Calculated properties

We ran HSE06 hybrid DFT on orthorhombic Mg2CdTe3 [Cmc2_1, #36] and found that its computed smallest valence-to-conduction band gap at the same k-point is 2.712 eV. We ran r2SCAN meta-GGA on orthorhombic LiTlInNbTe4 [I222, #23] and found that its computed smallest valence-to-conduction band gap at the same k-point is 1.343 eV.